Calculated properties

| formula | case | theory | remark | result |
|---|---|---|---|---|
| atomic H adsorbed on Ni-terminated δ-Ni2Si(100) (axes b < a < c) precovered with 1.9 (EtCp) per nm² | 1.57 nm² surface supercell | rev-vdW-DF2 | this method missed its lab check on clean surfaces; the clean surface's cell may differ in width | change in adsorption energy from the clean surface (positive if weaker) 0.14 eV |
| amorphous InGaZnO4 | O atom (bonded to 2 In, 1 Ga and 1 Zn; 3.75 Å from the defect) at an O vacancy holding one H (charge +1; as H on metal; the missing O was bonded to 1 In and 3 Ga; nearest metals Ga at 2.0 Å, Ga at 2.3 Å, Ga at 2.4 Å, In at 2.5 Å and Ga at 3.7 Å) | r²SCAN | not checked against measurements; a learned potential made the glass; without the cell's charged background, about 0.2 eV higher per unit of positive charge; with the core hole its sign may differ | initial-state O 1s binding-energy shift (relative to its element's mean in the defect-free film) 0.07 eV; initial-state O 1s binding-energy shift (relative to the same atom without the defect) 0.43 eV |